Simulation summary

Crystal, Space group, Theory, Surface energy [J/m²]
ScHf₂Ge₄VSe₁₂ (11-1) surface, "C2, monoclinic", r2SCAN+rVV10, 0.34